| compound | space group | functional | remark | result |
|---|---|---|---|---|
| TaMo6 | R-3m | r²SCAN | - | electronic density of states near the Fermi level (within about 0.2 eV) 0.463 states/eV per atom; energy relative to the I4/mmm phase 3.53 meV/atom |
| SrOsF6 | R-3 | SevenNet-l3i5 (machine-learned potential) | without LO-TO splitting | highest optical phonon frequency at Γ 627 1/cm |